r2SCAN run on C₃NbVW in I4mm, +1% uniaxial strain along [100] finished: lowest q = 0 optical phonon frequency ν_opt (minus sign if imaginary) = 132.1 cm^-1